DFT results

Within LDA, CdPb₃STe₃ (space group R3m) (remark: doubtful: the gap is so narrow that the bands may be inverted) is found to have a hole mass (harmonic mean over directions) of 0.230 m_e. PbCd₄S₃Te₂ (space group R3m) was studied in r²SCAN, where its hole mass (harmonic mean over directions) equals 0.335 m_e. PbIn₂I₃Cl₃ (space group P1) was studied in TASK (remark: doubtful), where its hole mass (harmonic mean over directions) equals 1.813 m_e. Within LMBJ, CdHgBeO₃ (space group Imm2) is found to have a hole mass (harmonic mean over directions) of 0.787 m_e. Sn₂Zn₂As₃Sb (space group C2) was studied in mBJ, where its hole mass (harmonic mean over directions) equals 0.096 m_e. Within LDA, TaTl₂KSe₄ (space group I4̄2m) is found to have a hole mass (harmonic mean over directions) of 0.490 m_e. SnCdNa₂Se₄ (space group I4̄) was studied in GGA-PBEsol, where its hole mass (harmonic mean over directions) equals 0.471 m_e. Within r²SCAN, In₂SSeTe (space group Cm) is found to have a hole mass (harmonic mean over directions) of 0.775 m_e. CaPbS₂ (space group R3̄m) was studied in r²SCAN+rVV10+SOC, where its hole mass (harmonic mean over directions) equals 0.313 m_e. Within r²SCAN+D3(BJ)-ATM, SrMgO2 (space group P3121) is found to have a hole mass (harmonic mean over directions) of 3.286 m_e. ordered WSe₁.₅Te₀.₅ (space group P6̄m2) was studied in r²SCAN+D3(BJ) (remark: doubtful), where its hole mass (harmonic mean over directions) equals 0.767 m_e. Within rev-vdW-DF2, In₂Au₂S₃Se (space group C2) (remark: doubtful) is found to have a hole mass (harmonic mean over directions) of 1.435 m_e. Within GGA-PBEsol, ordered AlP₀.₆Sb₀.₄ (space group I4̄m2) is found to have a hole mass (harmonic mean over directions) of 0.260 m_e, a shear modulus (Hill average) of 36.96 GPa, a Young's modulus (Hill average) of 94.47 GPa, an elastic constant C11 of 129.6 GPa and an elastic constant C12 of 31.07 GPa. CdAsS₂Br (space group C2/m) was studied in AM05, where its hole mass (harmonic mean over directions) equals 0.822 m_e. Within r²SCAN, Pb4SnS4Se (space group R3m) (remark: doubtful) is found to have a hole mass (harmonic mean over directions) of 0.124 m_e. HgMg₂Te₃ (space group Cc) was studied in r²SCAN, where its hole mass (harmonic mean over directions) equals 0.346 m_e. Within PBEsol+D3(BJ), Li2AgBiCl6 (space group R3) is found to have a hole mass (harmonic mean over directions) of 2.839 m_e. SnRhTiLi (space group F4̄3m) was studied in WC (remark: doubtful), where its hole mass (harmonic mean over directions) equals 1.049 m_e. Within LDA, Sn₂PtPdS₈ (space group P1̄) (remark: doubtful: the gap is so narrow that the bands may be inverted) is found to have a hole mass (harmonic mean over directions) of 0.354 m_e. Within rVV10, Ge₃S₅Se (space group R3) (remark: doubtful: the gap is so narrow that the bands may be inverted) is found to have a hole mass (harmonic mean over directions) of 0.976 m_e. PNO₂Br₆ (space group C2/m) was studied in rVV10 (remark: doubtful), where its hole mass (harmonic mean over directions) equals 1.813 m_e. CaMg2Se3 (space group P-3m1) was studied in r²SCAN, where its hole mass (harmonic mean over directions) equals 0.438 m_e. KFrCl₂ (space group R3̄m) was studied in LDA (VWN) (remark: doubtful), where its hole mass (harmonic mean over directions) equals 1.538 m_e. NaAlP2Se3S3 (space group P1) was studied in r²SCAN+D3(BJ)-ATM (remark: doubtful), where its hole mass (harmonic mean over directions) equals 1.179 m_e.